According to hybrid DFT (HSE06), the (11-20) surface of HgGeS (P3m1) (7.1 Å film) (remark: doubtful: it includes the strain energy of another functional's geometry) has an E_surf of 0.18 J/m².